DFT results

Q: What does r²SCAN+rVV10 give for a gain peak (mostly the umbrella of CH3 bonded to Al) in the infrared difference spectrum (after less before, reacting groups only, field normal to the surface, 20 cm-1 line width) of the step O-SiMe3* + Al2Me6 → O-Al2Me5* + SiMe4 (earlier: SiMe3(NMe2) binds at O-H and loses NMe2 as HNMe2) on hydroxylated α-cristobalite SiO2(101) (single silanols, 4.9 OH/nm²) (cell covering 1.6 square nanometres) (remark: such values missed their lab check in r2SCAN+rVV10; the product may have lower forms)?
A: The harmonic frequency is 1219 cm^-1.